With r2SCAN on HSE06 geometries, we obtain for the C–Ga complex (C_O–Ga_Zr) in m-zirconia (charge 0, spin 1/2, on the O site with 3 Zr at a mean 2.09 Å, about C1 symmetry, nucleus: Zr with 7 O at 2.04 to 2.35 Å, 3.32 Å from the atom with the most spin) (remark: this charge is never the stable one) a ⁹¹Zr quadrupole coupling constant CQ of 33.3 MHz and a local spin population from Voronoi analysis of 0.013 electrons.